We ran HISS on a selenium vacancy with an added fluorine atom near the interface of amorphous Al₂O₃ on monolayer WSe₂ (distance to interface 1 = 1.6 Å, in 1L-WSe₂) (remark: one site in one model; one charge is only metastable; the same calculation in HSE06 missed its lab check) and found that its thermodynamic charge transition level ε(-2/-3) relative to the valence band maximum of monolayer WSe₂ is 2.13 eV. When a W vacancy near the interface of amorphous HfO2 on monolayer WSe2 (3.2 Å into the monolayer WSe2 from interface 1, at a site bonded to 6 Se) is calculated with r2SCAN+rVV10 (remark: one site in one model; the carrier is trapped on other atoms nearby; not converged with the cell's size; a broken-symmetry spin state; the same calculation in HSE06 missed its lab check), the thermodynamic charge transition level ε(-2/-4) relative to the valence band maximum of monolayer WSe₂ is 0.86 eV.